Calculated properties

Formula & Space group & System & Functional & Remark & Result \\
\hline
orthorhombic HfTa2NbN4 & No. 65 & external pressure of 4.5 GPa & DFT (PBE) & - & electronic density of states near the Fermi level (within about 0.2 eV) 0.378 states/eV per atom \\
cubic TiFeSb & No. 216 & - & DFT (PBE) & doubtful & electronic density of states near the Fermi level (within about 0.2 eV) 0.654 states/eV per atom; average electron speed at the Fermi level 2.741 10⁵ m/s; spin polarisation of the electronic states near the Fermi level -77.72 %; isotropic shear modulus μ (Hill approximation) 56.41 GPa; E_VRH 144.3 GPa; c11 187.4 GPa \\
monoclinic Fe2CoNiB4 & No. 6 & (100) biaxial strain, ε = -1.5% & DFT (PBEsol) & - & electronic density of states near the Fermi level (within about 0.2 eV) 0.471 states/eV per atom; spin polarisation of the electronic states near the Fermi level -57.69 %; largest atomic spin magnetic moment 0.666 Bohr magnetons; strain energy Es 5.547 meV per atom; mean in-plane stress σ∥ (positive = tensile) -8.047 GPa \\
InAlPBi & P3m1 & - & revPBE+D3(BJ) & - & electronic density of states near the Fermi level (within about 0.2 eV) 0.234 states/eV per atom; average electron speed at the Fermi level 3.356 10⁵ m/s \\
monoclinic TaHfSe4 & No. 10 & - & r2SCAN+rVV10 & - & electronic density of states near the Fermi level (within about 0.2 eV) 0.331 states/eV per atom \\
NiSi2 & Fm-3m & - & DFT-LDA & - & electronic density of states near the Fermi level (within about 0.2 eV) 0.292 states/eV per atom; average electron speed at the Fermi level 6.620 10⁵ m/s \\
monoclinic CdNTe3 & No. 12 & - & PBE+D3(BJ) & - & electronic density of states near the Fermi level (within about 0.2 eV) 0.492 states/eV per atom \\
tetragonal Ge3C & No. 115 & - & DFT (PBEsol) & doubtful & electronic density of states near the Fermi level (within about 0.2 eV) 0.104 states/eV per atom \\